{"formula": "Ca4Mg4SeSTe6", "sg": "Pm", "xc": "PBEsol", "formation energy [eV/atom]": -1.24}
{"formula": "GaAl2P2As", "sg": "P3m1", "case": "+1% uniaxial deformation along [11-20]", "xc": "r2SCAN", "energy relative to the unstrained cell [meV/atom]": 0.847, "uniaxial stress, positive in tension [GPa]": 1.305}
{"formula": "ordered GaTe0.75Se0.25", "sg": "P3m1", "case": "external pressure of 1.5 GPa", "xc": "HSE06+D3(BJ)", "volume [Å³/atom]": 26.4}
{"formula": "AlNbO4", "sg": "Cmmm", "xc": "HSE06", "lattice constant a [Å]": 6.356, "lattice constant b [Å]": 6.489, "lattice constant c [Å]": 2.977, "density [g/cm³]": 4.974, "mean distance to the nearest neighbour [Å]": 1.938, "shortest distance from Al to its first shell of neighbours [Å]": 1.926}
{"formula": "antiperovskite Ni3ZnC", "case": "ε_biax = +0.8% in the (001) plane", "xc": "CHGNet 0.3.0 (machine-learned potential)", "energy relative to the unstrained cell [meV/atom]": 1.326, "mean in-plane stress, positive in tension [GPa]": 2.367}
{"formula": "Cu2ScGaS4", "sg": "I-4", "xc": "MACE-MPA-0 (machine-learned potential)", "bulk modulus [GPa]": 68}
{"formula": "SbAsN6", "sg": "R3", "xc": "r2SCAN+D4", "remark": "doubtful", "static dielectric constant": 13.0}
{"formula": "MgNiO2", "sg": "I41/amd", "case": "ε_biax = +1% in the (001) plane", "xc": "HSE06", "remark": "not the ground state", "lattice constant a [Å]": 4.237, "lattice constant c [Å]": 8.315, "density [g/cm³]": 5.118, "mean distance to the nearest neighbour [Å]": 2.077, "shortest distance from Ni to its first shell of neighbours [Å]": 2.082, "longest distance from Ni to its first shell of neighbours [Å]": 2.118}
{"formula": "YTiHfIr2", "sg": "I-4m2", "case": "constrained to the YTiNbIr2 lattice", "xc": "LDA", "density of states within about 0.2 eV of the Fermi level [states/eV per atom]": 0.819}
{"formula": "AgBi3O6", "sg": "P2/m", "xc": "MACE-MPA-0 (machine-learned potential)", "volume [Å³/atom]": 16.0}
{"formula": "InAgSn8", "sg": "C222", "xc": "r2SCAN", "formation energy [eV/atom]": 0.16}
{"formula": "CaGeC", "sg": "P4/nmm", "xc": "MACE-MPA-0 (machine-learned potential)", "formation energy [eV/atom]": 0.19}